Computed values

Calculations on Mo(acac)3* → Mo(acac)2* + acac* on O-precovered Mo(110) (9.1 O/nm²) (1.75 nm² cell, acac: acetylacetonate) with rev-vdW-DF2 (remark: a lower path may have been missed) yield a Mo-O distance in the transition state (breaking bond) of 2.89 Å, a magnitude of the transition state's imaginary frequency (rigid slab) of 51 cm-1, a net Bader charge on the adsorbate in the transition state of -1.33 e and a zero-point correction to the forward barrier of -0.04 eV.